First-principles data

Calculations on the Si2CN4 (100)/BaSe (100) interface with r²SCAN+rVV10 with HSE06 band edges yield a valence band discontinuity ΔEv (positive if higher in Si2CN4) of -2.39 eV and a conduction band discontinuity ΔEc (positive if higher in Si2CN4) of 0.707 eV.
With r²SCAN+rVV10 with HSE06 band edges, we obtain for the Cu2O (111)/Ba4Ta2O9 (0001) interface a valence band discontinuity ΔEv (positive if higher in Cu2O) of 1.83 eV and a conduction band discontinuity ΔEc (positive if higher in Cu2O) of -1.82 eV.